First-principles data

| Compound | Space group | Case | Method | Remark | Quadrupole coupling eQVzz/h of ⁵³Cr [MHz] |
|---|---|---|---|---|---|
| cubic gallium arsenide | - | Ga-site Cr (Cr<sub>Ga</sub>), charge 0, spin 3/2, about C3v symmetry, nucleus: Cr with 4 As at 2.46 to 2.47 Å, part of the defect and with the most spin | r2SCAN on HSE06 geometries | not checked against measurements | 25.9 |
| ordered Hf<sub>0.5</sub>Zr<sub>0.5</sub>O<sub>2</sub> | Pc | Hf-site Cr (Cr<sub>Hf</sub>), polar orthorhombic phase, Hf and Zr in alternate (001) planes, charge +1, spin 1/2, about C1 symmetry, nucleus: Cr with 6 O at 1.61 to 2.13 Å, part of the defect and with the most spin | DD-PBE0 on HSE06 geometries | not checked against measurements; may be spin-contaminated | -18.0 |